DFT results

Ba2LaNbO6 (space group C2/m), Sn substituting for Nb, 25% Sn
functional: r2SCAN meta-GGA
a: 10.56 Å
lattice constant b: 6.100 Å
unit-cell parameter c: 6.176 Å
mean dopant-site bond length (CN = 6): 2.071 Å
relative variation of the volume per atom: 0.530 %

TiO2, (001) film, about 7 Å thick, with Ta for the outermost Ti
functional: DFT (PBEsol)
average nearest-neighbor distance: 1.900 Å
out-of-plane distance between the outermost atoms: 6.051 Å
substituent–host NN distance in the slab: 1.872 Å

CoAlCl6, Zn substituting for Co in a sheet, 1 in 4
functional: r2SCAN meta-GGA
remark: doubtful: the cells may be in different spin or electronic states, so their differences needn't come from the stated change
net spin magnetic moment per cell: 11 Bohr magnetons
highest spin magnetic moment among all atomic sites: 2.793 Bohr magnetons

titanium tantalum vanadium silicide (TiTa₂VSi₈) (space group No. 5), v_{Si} (q = 0) (next to 2 Si, 4 Ta and 2 V), 36-atom cell
functional: HSE06 hybrid DFT
density of states N(E) averaged over approximately E_F ± 0.4 eV: 0.272 states/eV per atom
electron spin polarization in an energy window around E_F: 0.21 %
net spin magnetic moment per cell: 2.718 Bohr magnetons
highest spin magnetic moment among all atomic sites: 1.028 Bohr magnetons

thenardite-type Cd₂SiO₄, (001) surface, 5.9 Å film
functional: r2SCAN+D3(BJ)-ATM
electron affinity: 5.09 eV

TiAu₂ intermetallic (space group No. 139), (101) surface, 15.8 Å film
functional: vdW-DF2
workfunction: 4.75 eV

Co3Pt4Cu (space group P4/mmm), (110) surface, 5.7 Å film
functional: HSE06 hybrid DFT
remark: doubtful: it includes the strain energy of another functional's geometry
specific surface energy: 1.83 J/m²

FePt₃ intermetallic (space group No. 123), Al_{Pt} (site 2 of 2), 1 in 24
functional: r2SCAN meta-GGA
substitution energy: -1.80 eV

Sc₂CoSiGe (space group No. 12), (010) surface, 7.8 Å film
functional: r2SCAN+rVV10
specific surface energy: 2.29 J/m²

In₃LaY₂Ga₃ intermetallic (space group No. 38)
functional: SCAN
remark: doubtful: it includes the strain energy of another functional's geometry
E_mix (ref. InYGa and InLaGa, both P6̄2m): 6.423 meV atom⁻¹

MgZrPdAg (space group F-43m), (110) surface, 4.6 Å film
functional: DFT-LDA
density of states N(E) averaged over approximately E_F ± 0.2 eV: 1.002 states/eV per atom

Hf₂NiAl₃ intermetallic (space group No. 166), V_{Hf} (q = 0), 24-atom cell
functional: WC
density of states N(E) averaged over approximately E_F ± 0.4 eV: 0.711 states/eV per atom

Sr2HgAsSb (space group Cmc21), (110) surface, 8.8 Å film
functional: SCAN
valence band maximum below the vacuum level: 2.95 eV

Ca₂IrRh₃ intermetallic (space group No. 166), Mn_{Ir}, 1 in 4
functional: DFT (PBEsol)
substitution energy: 0.25 eV

Sr₄Ni₄Sb₃AsN₂ (space group No. 1)
functional: WC
remark: doubtful: it includes the strain energy of another functional's geometry
E_mix (ref. Sr₂Ni₂As₂N and Sr₂Ni₂Sb₂N, both C2/m): 10.62 meV atom⁻¹

orthorhombic LaTaO₄, Gd_{Ta}, 1 in 4
functional: HSE06 hybrid DFT
calculated largest gap near E_F: 4.950 eV
calculated gap between the highest occupied and lowest unoccupied levels: 4.950 eV
net spin magnetic moment per cell: 7 Bohr magnetons
highest spin magnetic moment among all atomic sites: 6.841 Bohr magnetons

tantalum niobium carbide (Ta₅Nb₂C₇) (space group No. 166)
functional: MACE-MPA-0 (machine-learned potential)
E_form: -0.61 eV per atom

titanium zirconium tantalum selenide (TiZr₂TaSe₈) (space group No. 12), Br_{Se} (site 1 of 4), 1 in 16
functional: r2SCAN+D3(BJ)
a: 25.42 Å
lattice constant b: 3.674 Å
unit-cell parameter c: 6.374 Å
mean dopant-site bond length (CN = 3): 2.798 Å
relative variation of the volume per atom: 1.683 %

hafnium tin selenide (Hf₂SnSe₆) (space group No. 162), two-dimensional crystal, 2 layers
functional: r2SCAN+rVV10+SOC
cleaving energy: 0.29 J/m²

C54 TiSi₂, Cd_{Si}, 3.12% Cd
functional: r2SCAN meta-GGA
density of states N(E) averaged over approximately E_F ± 0.4 eV: 0.378 states/eV per atom

B-type Y₂O₃
functional: DFT (PBEsol)
calculated largest gap near E_F: 4.006 eV
calculated gap between the highest occupied and lowest unoccupied levels: 4.006 eV
measured: Y2O3 (Ia-3): band gap = 5.6 eV (approximate value)

Sc3GaO (space group Pm-3m)
functional: r2SCAN meta-GGA
density of states N(E) averaged over approximately E_F ± 0.4 eV: 0.630 states/eV per atom

β-NaFeO2-type LiInS₂, (100) surface, 10.3 Å film
functional: r2SCAN meta-GGA
electron affinity: 4.01 eV

silver indium selenide (AgInSe₂) (space group No. 166), (112̄0) surface, 5.9 Å film
functional: PET-OMat-S (machine-learned potential)
specific surface energy: 0.48 J/m²